Computed values

According to DFT-LDA, Pt2Si (P6_3/mmc, hexagonal) (remark: doubtful: it includes the strain energy of another functional's geometry) has a heat of formation of -0.4 eV atom⁻¹. Experimentally, Pt2Si (I4/mmm) has a formation enthalpy of -213 kJ/mol (298 K).

At the DFT (PBE) level, ordered CdSe0.2Te0.8 (C2/m, monoclinic) shows a heat of formation of -0.3 eV atom⁻¹.

According to DFT (PBEsol), V5Sr5Si6 (Cm, monoclinic) has a heat of formation of -0.1 eV atom⁻¹.

At the PET-OMAD-S (machine-learned potential) level, ordered ScTe0.5Se0.5 (P3m1, trigonal) (remark: doubtful: it includes the strain energy of another functional's geometry) shows a heat of formation of -1.3 eV atom⁻¹.

At the MACE-MPA-0 (machine-learned potential) level, CdIn2SiO6 (P-6m2) shows a heat of formation of -1.7 eV atom⁻¹.

At the r2SCAN meta-GGA level, LaIrSi3 (I4mm) (remark: doubtful: it includes the strain energy of another functional's geometry) shows a heat of formation of -0.9 eV atom⁻¹.

At the PET-OMat-S (machine-learned potential) level, orthorhombic PbCsBr3 (Pnma, orthorhombic) shows a heat of formation of -1.5 eV atom⁻¹.

At the DFT (PBE) level, PdCoMn2Ge2 (P-6m2, hexagonal) (remark: doubtful: it includes the strain energy of another functional's geometry) shows a heat of formation of -0.1 eV atom⁻¹.

According to DFT (PBE), SnZnSe2 (R-3m) (remark: doubtful: it includes the strain energy of another functional's geometry) has a heat of formation of -0.4 eV atom⁻¹.

According to DFT (PBE), Al2Cu2Ag2Au3 (P3m1, trigonal) (remark: doubtful: it includes the strain energy of another functional's geometry) has a heat of formation of -0.1 eV atom⁻¹.

At the DFT (PBE) level, Ni3Co4Pr2B3 (P6/mmm, hexagonal) shows a heat of formation of -0.3 eV atom⁻¹.

According to DFT (PBE), Cd3PAs (Cmme, orthorhombic) (remark: doubtful: it includes the strain energy of another functional's geometry) has a heat of formation of 0.1 eV atom⁻¹.